Computed values

With r2SCAN, we obtain for tetragonal NiFe2MgC in P4/mmm a Fe 3d partial density of states at the Fermi level per eV per Fe atom of 0.58, a Ni 3d partial density of states at the Fermi level per eV per Ni atom of 0.43 and a C 2p partial density of states at the Fermi level per eV per C atom of 0.13. Calculations on orthorhombic MgCu2F6 in Pnnm with r2SCAN yield a V/N of 11.8 Å³/atom. Calculations on rhombohedral AuNiSe2 in R-3m with r2SCAN yield an unscreened Drude plasma energy of 2.76 eV, a lowest principal unscreened plasma frequency of 1.16 eV, a lowest bulk plasmon energy of 18.25 eV, an opaque-surface solar absorptance α_sol of 58 %, a luminous transmittance T_lum for a 10 nm thin film of 37 % and a hyperbolic bandwidth of 0.33 eV. Calculations on orthorhombic AlCuTi in Imma with r2SCAN yield a V/N of 14.5 Å³/atom. Calculations on urusovite (CuAlO5As) with r2SCAN yield a maximum sphere-projected spin moment of 0.70 μ_B and an E(best non-AM order) − E(best AM order) of -21 meV per magnetic atom. Calculations on La2Pt3Zn2 in Cmcm with r2SCAN yield a plasma energy ħω_p of 2.96 eV, a √⟨v_F²⟩ of 3.52 ×10⁵ m/s, a ρ0λ product of 21.6 ×10⁻¹⁶ Ω m², a smallest intraband plasma frequency of 2.85 eV, a Drude plasma energy (maximum over directions) of 3.15 eV and a ρλ product along the best axis of 18.9 ×10⁻¹⁶ Ω m². Calculations on monoclinic WNbTa in C2/m with r2SCAN yield an absorption cross section per unit volume of a small sphere in water from 400 to 700 nm of 12 μm²/μm³ and an absorption cross section per unit volume of a small sphere in water from 700 to 1350 nm of 4.9 μm²/μm³. With HSE06, we obtain for triclinic Nb4Fe2BaO14 in P-1 a max. abs. magnetic moment per Fe atom (within atomic spheres) of 4.05 μ_B.